DFT results

When bis(ethylcyclopentadienyl)ruthenium adsorbed on a full inhibitor layer of aniline (bound by aniline + OH* → C6H6N* + H2O; 4.5 per nm²) on a-Al₂O₃ with an OH site density of 7.2 sites/nm² (1.11 nm² cell, gas at 10 Pa) is calculated with transition-state theory on optB88-vdW//r²SCAN+rVV10 (remark: not checked against measurements; one patch of a glass that a learned potential made; the slab has a lower form; with estimated vibrations), the log10 of the equilibrium fractional coverage by the intact molecule, ignoring reactions (250 °C) is -6.7.
When RuO4 adsorbed on a full inhibitor layer of pivalic acid (bound by tBuCOOH → C5H9O2* + ½ H2; 3.4 per nm²), less one molecule per cell, on bare Cu(111) (1.48 nm² cell, gas at 10 Pa) is calculated with transition-state theory on optB88-vdW//r²SCAN+rVV10 (remark: not checked against measurements; the inhibitors move aside, over an unknown barrier; with estimated vibrations), the log10 of the equilibrium fractional coverage by the intact molecule, ignoring reactions (250 °C) is 0.0.
When H2 adsorbed on amorphous SiO2 with 4.1 OH per nm², carrying the product of O-H* + Ru(dmpd)2 → O-Ru(dmpd)* + Hdmpd (1.45 nm² cell, gas at 10 Pa) is calculated with transition-state theory on HSE06-D3(BJ)//r²SCAN+rVV10 (remark: not checked against measurements; one patch of a glass that a learned potential made; the precursor's own reaction is doubtful; the slab has a lower form), the log10 of the equilibrium fractional coverage by the intact molecule, ignoring reactions (250 °C) is -5.7.
We ran transition-state theory on optB88-vdW//r²SCAN+rVV10 on tetrakis(tert-butoxo)hafnium adsorbed on a full inhibitor layer of butylphosphonic acid (bound by BuPO3H2 → PC4H10O3* + ½ H2; 5.4 per nm²) on bare W(110) (1.48 nm² cell, gas at 10 Pa) (remark: not checked against measurements; with estimated vibrations) and found that its log10 of the equilibrium fractional coverage by the intact molecule, ignoring reactions (250 °C) is -6.2.
We ran transition-state theory on optB88-vdW//r²SCAN+rVV10 on tricarbonyl(cycloheptatriene)molybdenum adsorbed on a full inhibitor layer of butylphosphonic acid (bound by BuPO3H2 → PC4H10O3* + ½ H2; 5.6 per nm²) on bare TiN(100) (1.78 nm² cell, gas at 10 Pa) (remark: not checked against measurements; with estimated vibrations) and found that its log10 of the equilibrium fractional coverage by the intact molecule, ignoring reactions (250 °C) is -9.4.
We ran transition-state theory on r²SCAN+rVV10 on Mo(CO)6 adsorbed on a full inhibitor layer of 2,2,6,6-tetramethyl-3,5-heptanedione (enol) (bound by Hthd → C11H19O2* + ½ H2; 1.3 per nm²) on bare Mo(110) surface (1.54 nm² cell, gas at 10 Pa) (remark: not checked against measurements; it binds more strongly between the inhibitors; with estimated vibrations) and found that its log10 of the equilibrium fractional coverage by the intact molecule, ignoring reactions (250 °C) is -9.5.
We ran transition-state theory on rev-vdW-DF2//r²SCAN+rVV10 on tricarbonyl(trimethylenemethane)ruthenium adsorbed on a full inhibitor layer of acetylacetone (enol) (bound by Hacac + NH2* → C5H7O2* + NH3; 3.4 per nm²), less one molecule per cell, on amorphous Si₃N₄, surface groups: 4.3 NH₂/nm² + 4.3 NH/nm² (1.16 nm² cell, gas at 10 Pa) (remark: not checked against measurements; one patch of a glass that a learned potential made; the slab has a lower form; with estimated vibrations) and found that its log10 of the equilibrium fractional coverage by the intact molecule, ignoring reactions (250 °C) is -8.9.
When H2 adsorbed on HfO₂ (amorphous, 6.7 OH/nm²) with the adsorbate from Ru(dmbd)(CO)₃ → Ru(dmbd)(CO)₂* + CO (1.19 nm² cell, gas at 10 Pa) is calculated with transition-state theory on ωB97M-V//r²SCAN+rVV10 (remark: not checked against measurements; one patch of a glass that a learned potential made; the precursor's own reaction is doubtful), the log10 of the equilibrium fractional coverage by the intact molecule, ignoring reactions (250 °C) is -7.7.
When tetraisopropoxohafnium adsorbed on a-Ta₂O₅ with an OH site density of 4.7 sites/nm² (1.27 nm² cell, gas at 10 Pa) is calculated with transition-state theory on optB88-vdW//r²SCAN+rVV10 (remark: not checked against measurements; one patch of a glass that a learned potential made; the adsorbed molecule has a nearly broken bond; the slab has a lower form), the log10 of the equilibrium fractional coverage by the intact molecule, ignoring reactions (250 °C) is 0.0.
When trimethylaluminium adsorbed on OH-covered Cu₂O(100) (5.6 bridging OH per nm²), a model for native Cu oxide (1.43 nm² cell, gas at 10 Pa) is calculated with transition-state theory on rev-vdW-DF2//r²SCAN+rVV10 (remark: not checked against measurements), the log10 of the equilibrium fractional coverage by the intact molecule, ignoring reactions (250 °C) is -3.3.
We ran transition-state theory on rev-vdW-DF2//r²SCAN+rVV10 on MoO2Cl2 adsorbed on a full inhibitor layer of 3-hexyne (bound by hexyne → C6H9* + ½ H2; 3.2 per nm²) on bare Ru(0001) surface (1.57 nm² cell, gas at 10 Pa) (remark: not checked against measurements; with estimated vibrations) and found that its log10 of the equilibrium fractional coverage by the intact molecule, ignoring reactions (400 °C) is -9.2.
When Hf(NO3)4 adsorbed on AlN(0001) with 3/4 ML NH₂ and 1/4 ML NH₃ on the top-layer Al atoms (1.00 nm² cell, gas at 10 Pa) is calculated with transition-state theory on r²SCAN+rVV10 (remark: not checked against measurements; the adsorbed molecule has a nearly broken bond; the polar slab has an unscreened field), the log10 of the equilibrium fractional coverage by the intact molecule, ignoring reactions (250 °C) is -8.4.
When RuO4 adsorbed on model native oxide of W: a-WO₃, 4.1 OH nm⁻² (1.46 nm² cell, gas at 10 Pa) is calculated with transition-state theory on HSE06-D3(BJ)//r²SCAN+rVV10 (remark: not checked against measurements; one patch of a glass that a learned potential made), the log10 of the equilibrium fractional coverage by the intact molecule, ignoring reactions (250 °C) is -6.9.
We ran transition-state theory on optB88-vdW//r²SCAN+rVV10 on SiH4 adsorbed on H-covered Si₀.₅Ge₀.₅(100)-(2×1) in which both atoms of every dimer carry one H each (1.22 nm² cell, gas at 10 Pa) (remark: not checked against measurements; one random arrangement of the alloy) and found that its log10 of the equilibrium fractional coverage by the intact molecule, ignoring reactions (250 °C) is -7.6.